- gas-phase dissociative electron attachment e⁻ + MgCl(OtBu) → Mg(OtBu)⁻ + Cl: PBE0-D3(BJ)//ωB97X-D3(BJ) (remark: not checked against measurements) thermochemical onset at 0 K 3.44 eV
- gas-phase dissociative electron attachment e⁻ + GeMe2Cl → GeMe2 + Cl⁻: PBE0-D3(BJ)//ωB97X-D3(BJ) (remark: not checked against measurements; a structure keeps a stray imaginary mode) thermochemical onset at 0 K -0.26 eV
- gas-phase ionizing electron–MoH$_2$Cl collision yielding Cl + MoH$_2$⁺ + 2e with the ion in a rearranged structure: ωB97M-V//ωB97X-D3(BJ) (remark: not checked against measurements) thermochemical onset at 0 K 10.97 eV
- gas-phase ion-pair formation e⁻ + NiF(acac) → Ni(acac)⁺ + F⁻ + e⁻, acac: acetylacetonato: ωB97M-V//ωB97X-D3(BJ) (remark: not checked against measurements) thermochemical onset at 0 K 8.54 eV